Simulation summary

## Ge3Te4 (space group R-3m), at a pressure of 2 GPa
r2SCAN+rVV10 results
length of lattice vector a: 3.958 angstrom
lattice parameter c: 40.54 angstrom
D_calc: 6.596 g/cm³
average nearest-neighbor distance: 2.801 angstrom
shortest Ge–neighbor distance in the first coordination shell: 2.756 angstrom
first-shell Ge bond distance (max.): 3.025 angstrom

## intermetallic Ni3Cd (space group I4/mmm)
PBEsol results
longitudinal wave velocity of the polycrystalline aggregate: 4.999 km/s
transverse acoustic velocity vT in polycrystalline form: 2.307 km/s
ΘD (elastic): 334.6 K

## Nb7Ge (niobium germanide) (space group I4/mmm)
AM05 results
average volume per atom: 17.1 Å3/atom

## Zn2PbTe4 (space group I-42m)
r2SCAN results
D_calc: 6.167 g/cm³
average nearest-neighbor distance: 2.693 angstrom
length of lattice vector a: 6.024 angstrom

## SnGe2C3Si2 (space group P1), -1.2% biaxial strain in the (001) plane
N12 results
calculated band gap Eg: 0.00 eV

## intermetallic YGaSn (space group P6/mmm)
r2SCAN results
optical reflectance for 589 nm light: 64.94 %
n at 589 nm: 3.086
589 nm extinction coefficient: 4.303
n at 193 nm: 0.615
193 nm extinction coefficient: 2.379

## In2HfBr2I4 (space group C2/m)
PBEsol results
ΔEf: -0.99 eV per atom

## CdSiBr6 (space group R-3)
PET-MAD-S 1.6 (machine-learned potential) results
incompressibility: 28 GPa

## V6TeSe (space group P3)
r2SCAN results
average volume per atom: 13.8 Å3/atom

## UFe2P2 (uranium iron phosphide) (space group P4/nmm)
PBEsol results
net magnetization: 0.05 μ_B/atom

## Ca3Mo2O7 (calcium molybdenum oxide) (space group I4/mmm)
PBEsol results
remark: without LO-TO splitting
highest-frequency Γ mode without LO–TO splitting: 739 cm^-1

## TlCdCrBr6 (thallium cadmium chromium bromide) (space group P312)
CAM-B3LYP results
largest atomic spin magnetic moment: 2.992 μB

## SrLaRu2Si2 (strontium lanthanum ruthenium silicide) (space group P4mm)
r2SCAN+SOC results
ΔEf: -0.73 eV per atom

## Rb2BaZn2S4 (rubidium barium zinc sulfide) (space group P-1)
r2SCAN results
average volume per atom: 29.1 Å3/atom

## Zr2Ru3CoSi2Ge (space group Amm2)
BEEF-vdW results
average volume per atom: 15.3 Å3/atom

## Mg2Zn4Se5S (space group P1)
PET-OMat-S (machine-learned potential) results
ΔEf: -0.89 eV per atom